1. unsupported (101) nanosheet comprising 8 cationic layers of orthorhombic Pca21-ZrO₂, polar axis: c, biaxial strain: +3%, adsorbates per 39 Å² cell: 1 OH⁻ (positive face) + 1 H⁺ (negative face): LDA on r²SCAN+rVV10 geometries (remark: not checked against measurements; sensitive to the arrangement of H) electron potential energy in vacuum outside the positive polar surface minus that outside the negative one 1.36 eV
2. amorphous SiO₂ with surface trimethylsilyloxy (2.1 nm⁻²) and OH (2.1 nm⁻²) species, band of the symmetric Si-O stretch of OH bonded to Si (mixed with the bend of OH bonded to Si; motion of the slab's own bonds; one mode per cell), 1.5 nm² surface cell: PBEsol (remark: one small patch, and a learned potential made the glass) ⟨d⟩ of the stretching bonds 1.623 Å
3. K + Ir system (two neutral atoms in free space), lowest potential curve found, separated-atom asymptote set to zero: scalar-relativistic PBE0 (remark: not checked against measurements) interaction energy ΔE_int at 0.7 Å 641.1 eV, interaction energy ΔE_int at 0.8 Å 378.9 eV, interaction energy ΔE_int at 0.9 Å 227.3 eV
4. 1L-WS₂ on polar 1L-CuInP₂Se₆, 2×2 overlayer on a 1×1 polar substrate strained to fit, Cu side up, substrate P↑ (toward WS₂): r²SCAN+rVV10 (remark: not checked against measurements) valence band maximum relative to the vacuum above (at Γ in the supercell's folded zone) -5.594 eV, VBM weight on layer 1 from the bottom 100 %, VBM weight on layer 2 from the bottom 0.00 %, conduction-band minimum (CBM) at Γ in the folded zone, measured from the upper vacuum level -4.025 eV, CBM weight on layer 1 from the bottom 97 %, CBM weight on layer 2 from the bottom 3 %